Formula & Symmetry & Functional & G-modulus [GPa] & Elastic modulus [GPa] \\
\hline
CsCa$_{3}$SiAs & P4/nmm, no. 129 & DFT (r2SCAN) & 17 & 42 \\
Pt$_{8}$AsTe$_{7}$ & R3m, no. 160 & DFT (r2SCAN) & 23 & 59 \\
Cs2ZnTe2 & Ibam & DFT (r2SCAN) & 6 & 16 \\
BaNi$_{7}$Co$_{2}$O$_{18}$ & C2/m, no. 12 & r2SCAN+U+rVV10 & 36 & 92 \\
BaZnO2 & I-42d & DFT (r2SCAN) & 23 & 65 \\
CsLaRu$_{4}$As$_{4}$ & Cmmm, no. 65 & DFT (r2SCAN) & 36 & 96 \\
Ag$_{3}$InSb$_{2}$S$_{6}$ & R3, no. 146 & r2SCAN+rVV10 & 9 & 26 \\
TaOsB & Pnma, no. 62 & DFT (r2SCAN) & 153 & 394 \\
YZrAl & I4/mmm, no. 139 & DFT (r2SCAN) & 37 & 94 \\
K$_{3}$Sc$_{4}$Te$_{8}$ & P6$_{3}$/mmc, no. 194 & r2SCAN+rVV10 & 16 & 41 \\
Mo$_{3}$CH$_{3}$ & P3m1, no. 156 & DFT (r2SCAN) & 170 & 423 \\
RuSbAs & P2$_{1}$/c, no. 14 & DFT (r2SCAN) & 100 & 242 \\